Calculated properties

MgO (Fm-3m), Fe on Mg's site, charge +2, spin 2, about D4h symmetry, nucleus: Mg with 6 O at 2.05 to 2.16 Å, 3.01 Å from the atom with the most spin, mean of 8 alike
functional: HSE06
remark: the isotropic part lacks core polarization
isotropic part of the ²⁵Mg hyperfine tensor: -0.17 MHz
²⁵Mg axial hyperfine parameter b (A∥ = a + 2b): -0.18 MHz

4H-CSi, Mg_Si-Ti_Si pair, 4H polytype, charge -1, spin 1/2, on the quasi-cubic site of Si and the quasi-cubic site of Si, about C1 symmetry, nucleus: Mg with 4 C at 2.07 to 2.18 Å, part of the defect, 2.18 Å from the atom with the most spin
functional: PBEsol on HSE06 geometries
remark: the isotropic part lacks core polarization
isotropic part of the ²⁵Mg hyperfine tensor: 2.40 MHz
²⁵Mg axial hyperfine parameter b (A∥ = a + 2b): -2.56 MHz

monoclinic O₂Zr (P2₁/c, monoclinic), Mg_Zr-Ta_Zr pair, charge 0, spin 1/2, about C1 symmetry, nucleus: Mg with 6 O at 2.08 to 2.24 Å, part of the defect, 2.18 Å from the atom with the most spin
functional: HSE06
remark: this charge is never the stable one; the isotropic part lacks core polarization
isotropic part of the ²⁵Mg hyperfine tensor: 2.12 MHz
²⁵Mg axial hyperfine parameter b (A∥ = a + 2b): -0.26 MHz

BN (F-43m), Mg on B's site next to interstitial H, charge -1, spin 1/2, about C3v symmetry, nucleus: Mg with 1 H at 1.67 Å and 4 N at 1.80 to 1.85 Å, part of the defect, 1.67 Å from the atom with the most spin
functional: HSE06
remark: this charge is never the stable one; the isotropic part lacks core polarization
isotropic part of the ²⁵Mg hyperfine tensor: 2.65 MHz
²⁵Mg axial hyperfine parameter b (A∥ = a + 2b): -1.57 MHz